pristine Cu(111), reaction [C4H11O3Si]* + HfCp(NMe2)3 → NMe2* + [C4H11O3Si]Hf(C5H5)(NMe2)2* (HfCp(NMe2)3 = (cyclopentadienyl)tris(dimethylamido)hafnium) at a full inhibitor layer of butyltrihydroxysilane (bound by Si(nBu)(OH)3 → SiC4H11O3* + ½ H2; 5.4 per nm²), 1.48 nm² cell, gas at 10 Pa / transition-state theory on r2SCAN+rVV10 (remark: not checked against measurements; a surface atom is drawn up, over an unknown barrier; an inhibitor lifts off the surface, over an unknown barrier; from a constrained structure, not a true saddle; the reference layer relaxed to a lower form; with estimated vibrations) / log10(A / s⁻¹) for the reaction from the adsorbed state at 250 °C: 12.7 / decadic logarithm of the rate coefficient in s⁻¹ for reaction out of the adsorbed state at 250 °C: -29.0